Relaxed structures from a DFT study of atomic I adsorbed on Si-terminated Mo3Si(110) precovered with 3.0 CO per nm²

They can include metastable forms and reference structures, such as a clean host or a free molecule. Learned potentials proposed many of the starting structures, and made any amorphous part.

A slab (C4IMo48O4Si24), relaxed in rev-vdW-DF2 with the first 32 atoms held:
81
Lattice="11.9807 0 0 -3.9936 11.2955 0 0 0 22.5" pbc="T T F"
Si 5.99 0 6
Si 9.984 1.412 6
Si 1.997 2.824 6
Si 5.99 4.236 6
Si -1.997 5.648 6
Si 1.997 7.06 6
Si 5.99 8.472 6
Si -1.997 9.884 6
Mo 0.499 0.706 6.865
Mo 3.494 0.706 6.865
Mo -0.499 3.53 6.865
Mo 8.486 3.53 6.865
Mo 4.493 6.354 6.865
Mo 7.488 6.354 6.865
Mo 0.499 9.178 6.865
Mo 3.494 9.178 6.865
Mo 7.987 0.706 7.729
Mo 5.99 2.118 7.729
Mo 3.994 3.53 7.729
Mo 1.997 4.942 7.729
Mo 0 6.354 7.729
Mo -1.997 7.766 7.729
Mo 7.987 9.178 7.729
Mo 5.99 10.589 7.729
Mo 1.498 2.118 8.594
Mo 10.483 2.118 8.594
Mo 6.489 4.942 8.594
Mo 9.485 4.942 8.594
Mo 2.496 7.766 8.594
Mo 5.491 7.766 8.594
Mo -1.498 10.589 8.594
Mo 1.498 10.589 8.594
Si 0.013 0.003 9.437
Si 3.987 1.406 9.432
Si 7.976 2.825 9.438
Si 0.001 4.229 9.438
Si 3.988 5.649 9.439
Si 7.988 7.055 9.426
Si 0.008 8.47 9.433
Si 3.988 9.88 9.439
Mo 9.412 0.633 10.31
Mo 6.507 0.816 10.317
Mo 5.423 3.462 10.317
Mo 2.579 3.579 10.316
Mo 1.444 6.274 10.324
Mo -1.471 6.449 10.313
Mo -2.516 9.075 10.311
Mo 6.584 9.24 10.311
Mo 9.98 3.527 11.123
Mo 7.981 4.937 11.145
Mo 5.988 6.356 11.146
Mo 0.001 10.582 11.149
Mo 1.993 0.69 11.162
Mo -0.009 2.108 11.159
Mo 4.002 7.769 11.152
Mo 1.996 9.182 11.152
Mo 0.416 4.819 12.044
Mo 7.583 2.282 12.138
Mo 4.444 10.511 12.057
Mo 7.535 10.674 12.081
Mo 4.404 1.97 12.25
Mo 8.388 7.623 12.239
Mo 3.568 5.072 12.271
Mo -0.398 7.882 12.265
Si 6.066 0.054 12.677
Si 9.959 1.349 12.722
Si 2.038 2.903 12.675
Si 5.928 4.166 12.669
Si -1.928 5.7 12.667
Si 1.967 7.015 12.675
Si 6.022 8.549 12.68
Si -2.067 9.805 12.675
C 4.526 1.954 14.271
C 3.484 5.046 14.296
C 8.326 7.632 14.267
C -0.403 7.805 14.29
I 8.631 2.32 14.867
O 4.584 1.942 15.426
O 8.281 7.607 15.421
O -0.4 7.79 15.445
O 3.462 5.048 15.451

A slab (C4IMo48O4Si24), relaxed in rev-vdW-DF2 with the first 32 atoms held:
81
Lattice="11.9807 0 0 -3.9936 11.2955 0 0 0 22.5" pbc="T T F"
Si 5.99 0 6
Si 9.984 1.412 6
Si 1.997 2.824 6
Si 5.99 4.236 6
Si -1.997 5.648 6
Si 1.997 7.06 6
Si 5.99 8.472 6
Si -1.997 9.884 6
Mo 0.499 0.706 6.865
Mo 3.494 0.706 6.865
Mo -0.499 3.53 6.865
Mo 8.486 3.53 6.865
Mo 4.493 6.354 6.865
Mo 7.488 6.354 6.865
Mo 0.499 9.178 6.865
Mo 3.494 9.178 6.865
Mo 7.987 0.706 7.729
Mo 5.99 2.118 7.729
Mo 3.994 3.53 7.729
Mo 1.997 4.942 7.729
Mo 0 6.354 7.729
Mo -1.997 7.766 7.729
Mo 7.987 9.178 7.729
Mo 5.99 10.589 7.729
Mo 1.498 2.118 8.594
Mo 10.483 2.118 8.594
Mo 6.489 4.942 8.594
Mo 9.485 4.942 8.594
Mo 2.496 7.766 8.594
Mo 5.491 7.766 8.594
Mo -1.498 10.589 8.594
Mo 1.498 10.589 8.594
Si 0.015 0 9.428
Si 3.985 1.417 9.438
Si 7.985 2.832 9.421
Si 0.001 4.235 9.443
Si 3.984 5.656 9.44
Si 7.996 7.055 9.436
Si 0.01 8.479 9.44
Si 3.988 9.882 9.431
Mo 9.421 0.61 10.313
Mo 6.519 0.809 10.318
Mo 5.399 3.467 10.311
Mo 2.541 3.613 10.326
Mo 1.428 6.301 10.318
Mo -1.436 6.424 10.316
Mo -2.511 9.071 10.313
Mo 6.581 9.239 10.312
Mo -0.015 2.096 11.147
Mo 9.973 3.504 11.143
Mo 7.979 4.93 11.15
Mo 5.992 6.358 11.137
Mo 4.007 7.789 11.125
Mo 1.996 0.699 11.16
Mo 2.015 9.2 11.165
Mo 0.008 10.601 11.157
Mo 7.551 2.204 12.068
Mo 3.625 5.114 12.124
Mo 4.453 10.536 12.123
Mo 7.551 10.67 12.079
Mo 0.392 4.792 12.227
Mo 4.392 2.004 12.285
Mo 8.39 7.626 12.253
Mo -0.383 7.899 12.259
Si -1.953 5.71 12.65
Si 6.045 0.072 12.697
Si 9.941 1.342 12.688
Si 2.034 2.886 12.668
Si 5.947 4.15 12.664
Si 1.973 7.026 12.697
Si 6.019 8.545 12.679
Si -2.059 9.811 12.67
C 0.277 4.693 14.242
C 4.47 2.129 14.306
C 8.328 7.727 14.278
C -0.398 7.874 14.278
I 3.401 6.162 14.845
O 0.171 4.602 15.389
O 8.292 7.756 15.432
O -0.385 7.872 15.434
O 4.5 2.187 15.46

A slab (C4IMo48O4Si24), relaxed in rev-vdW-DF2 with the first 32 atoms held:
81
Lattice="11.9807 0 0 -3.9936 11.2955 0 0 0 22.5" pbc="T T F"
Si 5.99 0 6
Si 9.984 1.412 6
Si 1.997 2.824 6
Si 5.99 4.236 6
Si -1.997 5.648 6
Si 1.997 7.06 6
Si 5.99 8.472 6
Si -1.997 9.884 6
Mo 0.499 0.706 6.865
Mo 3.494 0.706 6.865
Mo -0.499 3.53 6.865
Mo 8.486 3.53 6.865
Mo 4.493 6.354 6.865
Mo 7.488 6.354 6.865
Mo 0.499 9.178 6.865
Mo 3.494 9.178 6.865
Mo 7.987 0.706 7.729
Mo 5.99 2.118 7.729
Mo 3.994 3.53 7.729
Mo 1.997 4.942 7.729
Mo 0 6.354 7.729
Mo -1.997 7.766 7.729
Mo 7.987 9.178 7.729
Mo 5.99 10.589 7.729
Mo 1.498 2.118 8.594
Mo 10.483 2.118 8.594
Mo 6.489 4.942 8.594
Mo 9.485 4.942 8.594
Mo 2.496 7.766 8.594
Mo 5.491 7.766 8.594
Mo -1.498 10.589 8.594
Mo 1.498 10.589 8.594
Si 0.003 0.012 9.433
Si 4.002 1.397 9.43
Si 7.988 2.829 9.444
Si -0.008 4.227 9.432
Si 3.995 5.64 9.425
Si 7.989 7.069 9.422
Si -0.008 8.474 9.424
Si 3.996 9.886 9.439
Mo 9.442 0.631 10.323
Mo 6.575 0.785 10.331
Mo 5.42 3.442 10.329
Mo 2.586 3.588 10.313
Mo 1.466 6.238 10.312
Mo -1.47 6.457 10.314
Mo -2.586 9.131 10.312
Mo 6.534 9.265 10.315
Mo 0.012 2.136 11.15
Mo 7.991 4.949 11.143
Mo 5.996 6.383 11.115
Mo 3.988 7.752 11.145
Mo 1.985 9.129 11.117
Mo -0.005 10.584 11.146
Mo 2.015 0.728 11.161
Mo 9.979 3.532 11.17
Mo 0.436 4.854 12.074
Mo -0.433 7.844 12.075
Mo 4.444 1.977 12.163
Mo 7.536 2.25 12.185
Mo 7.594 10.757 12.222
Mo 3.597 5.067 12.279
Mo 8.39 7.644 12.258
Mo 4.396 10.454 12.273
Si 5.971 4.3 12.627
Si 2.023 11.221 12.622
Si 9.906 1.346 12.678
Si 2.063 2.921 12.682
Si -1.941 5.711 12.685
Si 1.938 6.995 12.69
Si 6.039 8.543 12.667
Si -2.034 9.794 12.666
C 7.629 10.807 14.248
C 3.531 5.003 14.296
C 8.485 7.644 14.281
C 4.395 10.528 14.288
I 5.977 2.101 14.685
O 8.515 7.63 15.437
O 4.385 10.554 15.444
O 7.667 10.852 15.402
O 3.514 4.981 15.453

A slab (C4IMo48O4Si24), relaxed in rev-vdW-DF2 with the first 32 atoms held:
81
Lattice="11.9807 0 0 -3.9936 11.2955 0 0 0 22.5" pbc="T T F"
Si 5.99 0 6
Si 9.984 1.412 6
Si 1.997 2.824 6
Si 5.99 4.236 6
Si -1.997 5.648 6
Si 1.997 7.06 6
Si 5.99 8.472 6
Si -1.997 9.884 6
Mo 0.499 0.706 6.865
Mo 3.494 0.706 6.865
Mo -0.499 3.53 6.865
Mo 8.486 3.53 6.865
Mo 4.493 6.354 6.865
Mo 7.488 6.354 6.865
Mo 0.499 9.178 6.865
Mo 3.494 9.178 6.865
Mo 7.987 0.706 7.729
Mo 5.99 2.118 7.729
Mo 3.994 3.53 7.729
Mo 1.997 4.942 7.729
Mo 0 6.354 7.729
Mo -1.997 7.766 7.729
Mo 7.987 9.178 7.729
Mo 5.99 10.589 7.729
Mo 1.498 2.118 8.594
Mo 10.483 2.118 8.594
Mo 6.489 4.942 8.594
Mo 9.485 4.942 8.594
Mo 2.496 7.766 8.594
Mo 5.491 7.766 8.594
Mo -1.498 10.589 8.594
Mo 1.498 10.589 8.594
Si 11.974 0.013 9.426
Si 3.996 1.409 9.44
Si 7.98 2.833 9.437
Si 0.012 4.233 9.438
Si 4.005 5.645 9.44
Si 7.975 7.054 9.434
Si 0.013 8.47 9.429
Si 3.984 9.887 9.434
Mo 9.388 0.654 10.312
Mo 6.531 0.786 10.322
Mo 5.448 3.46 10.324
Mo 2.571 3.591 10.32
Mo 1.483 6.239 10.317
Mo -1.424 6.427 10.312
Mo -2.569 9.089 10.305
Mo 6.516 9.284 10.316
Mo 1.988 0.685 11.144
Mo -0.006 2.117 11.147
Mo 9.988 3.543 11.122
Mo 3.996 7.768 11.148
Mo -0.011 10.572 11.146
Mo 8.009 4.966 11.165
Mo 6.003 6.376 11.167
Mo 1.999 9.168 11.157
Mo -0.438 7.844 12.046
Mo 0.402 4.775 12.138
Mo 8.458 7.719 12.126
Mo 7.55 10.68 12.066
Mo 4.398 1.972 12.245
Mo 7.589 2.272 12.24
Mo 3.584 5.079 12.27
Mo 4.395 10.457 12.264
Si 6.035 0.06 12.665
Si 9.942 1.333 12.661
Si 2.049 2.887 12.661
Si 5.941 4.182 12.669
Si -1.975 5.716 12.726
Si 1.928 6.996 12.678
Si 6.051 8.531 12.688
Si -2.04 9.815 12.681
C 4.399 1.98 14.269
C 7.628 2.28 14.265
C 3.426 5.076 14.287
C 4.516 10.448 14.286
I -0.66 4.742 14.868
O 4.389 1.969 15.425
O 7.66 2.301 15.42
O 3.349 5.078 15.441
O 4.559 10.429 15.44

A slab (C4IMo48O4Si24), relaxed in rev-vdW-DF2 with the first 32 atoms held:
81
Lattice="11.9807 0 0 -3.9936 11.2955 0 0 0 22.5" pbc="T T F"
Si 5.99 0 6
Si 9.984 1.412 6
Si 1.997 2.824 6
Si 5.99 4.236 6
Si -1.997 5.648 6
Si 1.997 7.06 6
Si 5.99 8.472 6
Si -1.997 9.884 6
Mo 0.499 0.706 6.865
Mo 3.494 0.706 6.865
Mo -0.499 3.53 6.865
Mo 8.486 3.53 6.865
Mo 4.493 6.354 6.865
Mo 7.488 6.354 6.865
Mo 0.499 9.178 6.865
Mo 3.494 9.178 6.865
Mo 7.987 0.706 7.729
Mo 5.99 2.118 7.729
Mo 3.994 3.53 7.729
Mo 1.997 4.942 7.729
Mo 0 6.354 7.729
Mo -1.997 7.766 7.729
Mo 7.987 9.178 7.729
Mo 5.99 10.589 7.729
Mo 1.498 2.118 8.594
Mo 10.483 2.118 8.594
Mo 6.489 4.942 8.594
Mo 9.485 4.942 8.594
Mo 2.496 7.766 8.594
Mo 5.491 7.766 8.594
Mo -1.498 10.589 8.594
Mo 1.498 10.589 8.594
Si 0.004 0.004 9.424
Si 3.986 1.42 9.44
Si 7.996 2.832 9.438
Si -0.001 4.237 9.446
Si 3.996 5.649 9.429
Si 7.995 7.053 9.436
Si 0.003 8.477 9.433
Si 3.994 9.88 9.435
Mo 9.454 0.602 10.319
Mo 6.524 0.809 10.308
Mo 5.416 3.468 10.307
Mo 2.542 3.611 10.328
Mo 1.468 6.255 10.312
Mo -1.446 6.429 10.323
Mo -2.581 9.12 10.312
Mo 6.576 9.235 10.311
Mo 5.998 6.354 11.125
Mo 4.003 7.774 11.139
Mo 2 9.19 11.144
Mo -0.009 10.595 11.144
Mo 1.986 0.704 11.154
Mo -0.001 2.117 11.153
Mo 9.985 3.521 11.164
Mo 7.974 4.932 11.166
Mo -0.423 7.882 12.041
Mo 7.544 2.193 12.085
Mo 3.611 5.135 12.122
Mo 4.426 10.504 12.073
Mo 4.392 1.988 12.239
Mo 0.428 4.832 12.301
Mo 8.405 7.621 12.255
Mo 7.58 10.722 12.252
Si 6.048 0.065 12.676
Si 9.924 1.359 12.689
Si 2.037 2.89 12.677
Si 5.952 4.151 12.71
Si -1.947 5.691 12.682
Si 1.929 7.011 12.661
Si 6.036 8.555 12.667
Si -2.036 9.798 12.674
C 4.435 1.865 14.258
C 0.565 4.95 14.318
C 8.449 7.615 14.284
C 7.498 10.736 14.278
I 4.582 5.34 14.837
O 4.439 1.768 15.409
O 8.449 7.599 15.438
O 7.477 10.758 15.433
O 0.634 5 15.47
